{"compound": "SrAu4Sn", "space_group": "F-43m", "system": "neutral Au-on-Sn antisite, 24-atom cell, from the pure elements", "method": "r²SCAN", "remark": "doubtful", "formation enthalpy [eV]": -0.09}